Computed values

Crystal & Space group & Theory & Volume [Å³ per atom] \\
\hline
RaO & P63/mmc, #194 & PET-MAD-S 1.6 (machine-learned potential) & 22.6 \\